Computed values

MgTiTa₂N₄ (Pmma, no. 51); r²SCAN; ρ 10.16 g/cm3; energy above the lowest-energy combination of other phases -1 meV atom⁻¹; cohesive energy Ec 6.72 eV/atom; total density of states (TDOS) at EF 0.06 per eV per atom